Crystal; Space group; System; Functional; Volume [Å³ per atom]
SiGe; P63mc; +0.5% biaxial strain in the (10-10) plane; revTPSS; 21.7
NbCu; P63/mmc; -; TM; 16.1
Ru4Al3In9; P1, no. 1; -; PET-OMAD-S (machine-learned potential); 20.6
V2In; I4/mmm, no. 139; -1.5% uniaxial strain along [001]; TM; 15.6
MgTiAu4; Cmmm, no. 65; -; PBEsol; 16.7
MoCo8; I4/mmm; -; PBEsol; 10.7
Sc3NiAl5; P-62m, no. 189; -; SevenNet-0 (machine-learned potential); 17.7
WMo2; P-1, no. 2; -; HISS; 15.5
PdNiGeSi; Pmc21, no. 26; -; OFR2; 13.9
MgCdSSe; Pmc21, no. 26; -; r²SCAN+D3(BJ); 25.3
Pb4GeSn3; Cm, no. 8; -; r2SCAN; 36.9
MgZn4Se5; I-4, no. 82; -; LDA; 22.6